{"compound": "BaAuTiTaO6", "space_group": "F-43m, no. 216", "system": "(211)-oriented surface", "method": "r2SCAN", "remark": "may be polar", "surface energy [J/m²]": 1.36}
{"compound": "RbKAs", "space_group": "R-3m, no. 166", "system": "(0001)-oriented surface", "method": "r2SCAN", "surface energy [J/m²]": 0.23}
{"compound": "Co2Si", "space_group": "Pnma", "system": "(013) surface", "method": "r2SCAN", "surface energy [J/m²]": 2.08}
{"compound": "Mo3C2", "space_group": "Pnnm, no. 58", "system": "(111)-oriented surface", "method": "r2SCAN", "surface energy [J/m²]": 2.45}
{"compound": "Cu4SiS5", "space_group": "I-4, no. 82", "system": "(110)-oriented surface", "method": "r2SCAN", "surface energy [J/m²]": 0.58}
{"compound": "CrTc2C2", "space_group": "P6_3/mmc, no. 194", "system": "(0001)-oriented surface, treated as non-magnetic", "method": "PBEsol", "surface energy [J/m²]": 3.45}
{"compound": "KBiTe2", "space_group": "R-3m, no. 166", "system": "(10-17)-oriented surface", "method": "r2SCAN+rVV10", "surface energy [J/m²]": 0.37}
{"compound": "TiTa4N6", "space_group": "P6_322, no. 182", "system": "(11-21)-oriented surface", "method": "PBEsol", "surface energy [J/m²]": 2.63}
{"compound": "SrGeO3", "space_group": "Pm-3m, no. 221", "system": "(110)-oriented surface", "method": "r2SCAN", "surface energy [J/m²]": 1.28}
{"compound": "Na12Sr2Ca(CN2)9", "space_group": "P-3m1, no. 164", "system": "(11-21)-oriented surface", "method": "r2SCAN", "remark": "perhaps lowered by a distortion", "surface energy [J/m²]": 0.80}
{"compound": "CoBe2", "space_group": "P-62m, no. 189", "system": "(20-21)-oriented surface", "method": "r2SCAN", "remark": "perhaps lowered by a distortion", "surface energy [J/m²]": 2.39}
{"compound": "Li2EuHfF8", "space_group": "I-4, no. 82", "system": "(121)-oriented surface", "method": "r2SCAN", "remark": "may be polar", "surface energy [J/m²]": 0.60}
{"compound": "Li13Cr3Mn2Si10HF10", "space_group": "P4mm, no. 99", "system": "(111)-oriented surface, treated as non-magnetic", "method": "r2SCAN", "remark": "may be polar", "surface energy [J/m²]": 1.01}
{"compound": "V6IrSi", "space_group": "F4_132, no. 210", "system": "(111)-oriented surface", "method": "r2SCAN", "surface energy [J/m²]": 3.10}
{"compound": "Sc2GeS5", "space_group": "P-1, no. 2", "system": "(110)-oriented surface", "method": "r2SCAN", "surface energy [J/m²]": 0.43}
{"compound": "TiNb2", "space_group": "P2_1/m, no. 11", "system": "(40-1)-oriented surface", "method": "r2SCAN+rVV10", "surface energy [J/m²]": 2.44}
{"compound": "Hf3Te4", "space_group": "P6_3/m, no. 176", "system": "(12-30)-oriented surface", "method": "r2SCAN+rVV10", "remark": "perhaps lowered by a distortion", "surface energy [J/m²]": 0.87}
{"compound": "MgCo6Si6", "space_group": "P6/mmm, no. 191", "system": "(10-11)-oriented surface, treated as non-magnetic", "method": "r2SCAN", "surface energy [J/m²]": 2.06}
{"compound": "Ca2(O2)F2", "space_group": "P-1", "system": "(021) surface", "method": "r2SCAN+rVV10", "surface energy [J/m²]": 0.66}
{"compound": "NaCoPdO4", "space_group": "Imma, no. 74", "system": "(110)-oriented surface, treated as non-magnetic", "method": "r2SCAN", "surface energy [J/m²]": 1.26}
{"compound": "NaNbO2F2", "space_group": "P2_1, no. 4", "system": "(100)-oriented surface", "method": "r2SCAN", "remark": "may be polar", "surface energy [J/m²]": 2.15}
{"compound": "Cs2Te3", "space_group": "Cmc2_1, no. 36", "system": "(131)-oriented surface", "method": "r2SCAN+rVV10", "surface energy [J/m²]": 0.29}
{"compound": "ζ-Ti4N3", "system": "(10-17)-oriented surface", "method": "r2SCAN", "surface energy [J/m²]": 1.73}
{"compound": "RbKPt", "space_group": "Pnma, no. 62", "system": "(013)-oriented surface", "method": "r2SCAN+rVV10", "surface energy [J/m²]": 0.40}
{"compound": "CdZr4N6", "space_group": "C2/m, no. 12", "system": "(11-1)-oriented surface", "method": "PBEsol", "surface energy [J/m²]": 1.25}
{"compound": "AlSb", "space_group": "Pbam, no. 55", "system": "(021)-oriented surface", "method": "r2SCAN+rVV10", "surface energy [J/m²]": 0.68}
{"compound": "Mn2Ge3O8", "space_group": "C2/m, no. 12", "system": "(31-1)-oriented surface", "method": "r2SCAN+U", "surface energy [J/m²]": 0.93}
{"compound": "Fe3Si", "space_group": "Pm-3n, no. 223", "system": "(321)-oriented surface", "method": "r2SCAN", "surface energy [J/m²]": 2.25}
{"compound": "ZnAlAsTe", "space_group": "R3m", "system": "(01-18) surface", "method": "r2SCAN+rVV10", "surface energy [J/m²]": 0.66}
{"compound": "Pt2AgCd", "space_group": "I4/mmm, no. 139", "system": "(110)-oriented surface", "method": "r2SCAN", "surface energy [J/m²]": 1.29}
{"compound": "β-B2O3", "space_group": "Cmc21", "system": "(100) surface", "measured": "B2O3 (phase not stated): mean surface energy 0.096 J/m² (solid)", "method": "r2SCAN", "surface energy [J/m²]": 0.81}
{"compound": "Sr2Ir3Sb", "space_group": "R-3m, no. 166", "system": "(0001)-oriented surface", "method": "r2SCAN", "surface energy [J/m²]": 0.74}